We ran GW (G₀W₀@PBEsol) on TlCu7O4 (C2/m) and found that its computed bandgap energy is 0.8 eV. When Mo3Co2NiSi3 (P3m1) is calculated with LAK (remark: doubtful: it includes the strain energy of another functional's geometry), the formation energy from the elements is 0.2 eV/atom. When V2PdLi (P4/mmm) is calculated with MS1, the formation energy from the elements is 0.0 eV/atom. When BaNiO2 (P3_121) (ferromagnetic alignment) is calculated with DFT (PBEsol), the max. atomic spin moment ms is 1.410 μB. When Co2Ni3Cu2Al7 (Amm2) (-3% biaxial strain in the (010) plane) is calculated with LDA (VWN), the computed bandgap energy is 0.0 eV. When C15 NbCo2 (Fd-3m) is calculated with LAK, the density of states within about 0.2 eV of the Fermi energy is 1.403 states/eV per atom. When C12H14N4O6Zn (P-1) (under 0.5 GPa pressure) is calculated with rVV10 (remark: without LO-TO splitting), the highest-frequency Γ mode without LO–TO splitting is 3270 cm^-1. We ran HSE12s on Pd2CuGe (Fm-3m) and found that its computed bandgap energy is 0.0 eV. We ran SevenNet-l3i5 (machine-learned potential) on IrInF6 (R-3m) and found that its average volume per atom is 19 A^3/atom. When gallium sesquisulfide (I4_1md) (-2% axial strain in the [001] direction) is calculated with mTASK, the harmonic average of the effective mass of holes over crystal directions is 0.769 m0. When MgTi4Ag2Zn (R-3m) is calculated with HSE06 hybrid DFT (remark: doubtful), the GH is 35.32 GPa, the Young's modulus (Voigt–Reuss–Hill average) is 94.34 GPa, the elastic tensor component C11 is 183.0 GPa, the elastic tensor component C12 is 72.59 GPa, the elastic tensor component C13 is 36.78 GPa and the elastic tensor component C33 is 203.4 GPa. When SrMgZrVO6 (F-43m) is calculated with DFT (PBEsol), the average volume per atom is 12 A^3/atom. We ran DFT (PBEsol) on Fe5Zn2Si (Cmmm) (remark: not the ground state) and found that its net spin moment is 1.1 μB per atom. We ran r2SCAN meta-GGA on PtPdSi2 (R3m) and found that its density of states within about 0.2 eV of the Fermi energy is 0.426 states/eV per atom and its average vF is 4.771 10⁵ m/s. When Pb2CdSnS4 (Imm2) is calculated with r2SCAN meta-GGA, the crystal density is 6.490 g/cc, the avg. NN distance rNN is 2.774 Å, the a-axis lattice constant is 5.849 Å, the length of lattice vector b is 5.850 Å and the c-axis lattice parameter is 23.14 Å. We ran DFT (PBEsol) on Cs3VO4 (Imm2) (remark: doubtful) and found that its harmonic average of the effective mass of holes over crystal directions is 3.989 m0. We ran SOGGA on VMoO2 (R-3m) and found that its average volume per atom is 10 A^3/atom. We ran PET-OMat-S (machine-learned potential) on Co4NiAg3 (R-3m) and found that its average volume per atom is 14 A^3/atom. When WV3O8 (P2/m) is calculated with PET-OMat-S (machine-learned potential) (remark: doubtful: it relaxed to a cell whose proportions differ from the given one's by over 8%; without LO-TO splitting), the highest-frequency Γ mode without LO–TO splitting is 833 cm^-1. When TaSn2Pt2Te10 (C2/m) is calculated with r2SCAN+D3(BJ), the average distance from the Te site to its 3 nearest neighbors is 2.841 Å. When SrPbW2S8 (I-4) is calculated with DFT (PBEsol) (remark: doubtful), the harmonic average of the effective mass of holes over crystal directions is 1.190 m0. When MnFe2Ni (P4/mmm) ((001) biaxial strain, ε = +1.6%) is calculated with HSE12s, the net spin moment is 2.6 μB per atom. When Fe3Co3Ni2 (Immm) is calculated with DFT (PBEsol), the K0 is 223 GPa. We ran SG4 on barium digermanide (P-3m1) (using the BaSi2 cell parameters) and found that its computed bandgap energy is 0.0 eV. Measurements on unstrained BaGe2 (orthorhombic, Pnma) find a band gap of 1.0 eV. When Hf5MoCu2 (I4/mmm) is calculated with MACE-MPA-0 (machine-learned potential), the average volume per atom is 19 A^3/atom. When Ge6O (P-31m) is calculated with r2SCAN meta-GGA, the crystal density is 6.184 g/cc, the avg. NN distance rNN is 2.355 Å, the a-axis lattice constant is 5.392 Å, the c-axis lattice parameter is 4.817 Å and the avg. 1NN shell distance (Ge site) is 2.355 Å. When Cu4CoSn2S7 (C2) is calculated with HSE06 hybrid DFT (remark: not the ground state), the effective mass of electrons is 0.17 m0. When Ag2Al (Cmmm) (-1% axial strain in the [010] direction) is calculated with r2SCAN meta-GGA, the a-axis lattice constant is 4.189 Å, the length of lattice vector b is 12.35 Å, the c-axis lattice parameter is 3.806 Å, the crystal density is 8.186 g/cc, the avg. NN distance rNN is 2.782 Å and the min. Al–1NN distance is 2.767 Å. In experiments on unstrained Ag2Al (Mg type (hP2), P63/mmc), the density is 8.12 g/cm³. We ran r2SCAN meta-GGA on MnPt7 (I4/mmm) (+2.25% uniaxial strain along [001], other dimensions held) and found that its net spin moment is 0.0 μB per atom. We ran PET-OMat-S+D3(BJ) (machine-learned potential) on Ga2TeSe (P-6m2) and found that its min. optical phonon freq. at Γ (imag. as negative) is 18.66 cm^-1. We ran DFT (PBEsol) on BaPb5ZrO8 (Immm) and found that its effective mass of electrons is 0.21 m0. We ran r2SCAN-L on HgZn7S6Se2 (P3m1) and found that its harmonic average of the effective mass of holes over crystal directions is 0.619 m0.